First-principles data

[rev-vdW-DF2//r2SCAN+rVV10] fluorinated m-ZrO2(-111), F areal density 18.0 × 10¹⁴ cm⁻², reaction Zr* + 4 F* + 2 C2H6(g) → Zr vacancy + ZrF2(C2H5)2(g) + 2 HF(g) at a top Zr atom (originally bonded to 6 F; already out on the surface, 6.4 Å from its lattice site), rebuilt surface geometry, in-plane cell area 1.33 nm² (remark: r2SCAN+rVV10 missed its lab check on which materials etch; the surface has many rebuilt forms, and lower ones may exist; the surface is metastable, as it has a lower form): overall reaction energy per atom removed = 6.91 eV